Computed values

crystal, symmetry, theory, remark, net spin moment [μB/atom]
As2Ce3Sb, "Immm, No. 71", r2SCAN+rVV10, the magnetic order is undecided, 0.0
AlCNSi, "Pmn2_1, No. 31", HSE06, -, 0.0